According to r2SCAN, the (102) surface of GaAlI4 (space group Pnna) has an E<sub>surf</sub> of 0.04 J m⁻².

According to r2SCAN, CuAl(111) (space group Pm-3m, cubic) has an E<sub>surf</sub> of 1.12 J m⁻².

At the r²SCAN+rVV10 level, LiSrAs(111) (space group Pnma, orthorhombic) shows an E<sub>surf</sub> of 0.90 J m⁻².

At the r2SCAN level, a (100) slab of awaruite (FeNi<sub>3</sub>) shows an E<sub>surf</sub> of 2.61 J m⁻².